Simulation summary

α-cristobalite SiO2(101) with 4.9 × 10¹⁴ F atoms per cm², ligand transfer F* + AlH(CH3)2 → H* + AlF(CH3)2, which hands H to a top Si atom (originally bonded to 3 O and 1 F), 1.63 nm² surface cell by ωB97M-V//r2SCAN+rVV10 (remark: r2SCAN+rVV10 missed its lab check on barriers; a higher saddle may lie on the way) → activation energy from the adsorbed state 0.23 eV, transition-state energy relative to the separated reactants -0.30 eV, Ea,rev (from the adsorbed products) 0.81 eV, maximum energy climb along the path through desorption, from any state to a later one 0.60 eV